DFT results

Crystal; Space group; Case; Functional; Remark; Result; lab value
rhombohedral As4Ga4InP; R3m; -; PET-MAD-S 1.6 (machine-learned potential); -; energy of formation -0.42 eV/atom; -
CsKH2I4; I422; -; TPSSh; -; theoretical smallest direct gap 4.663 eV; -
cubic Cu3Ti; Fm-3m; -; TM; -; energy of formation -0.05 eV/atom; -
Mn2Pd4InSb; R-3m; -; HSE; doubtful: it includes the strain energy of another functional's geometry; energy of formation -0.72 eV/atom; -
rhombohedral Cd2Hg2MgS5; R3m; at p = 2 GPa; PET-OMat-S (machine-learned potential); -; volume 24.9 Å³/atom; -
trigonal Ag3IrPt4; P3m1; +0.5% (0001) biaxial strain; PET-OMat-S (machine-learned potential); -; volume 16.2 Å³/atom; -
SrPb5Te6; C2/m; -; HSE; -; mean electron mass 0.17 m_e; -
AuCu; Pm-3m; -; r²SCAN; -; "lattice constant a 3.074 Å; density 14.89 g/cm³; mean distance to the nearest neighbour 2.662 Å; shortest distance from Au to its first shell of neighbours 2.662 Å; longest distance from Au to its first shell of neighbours 2.662 Å"; AuCu (tetra-auricupride, P4/mmm): density 15.03 g/cm³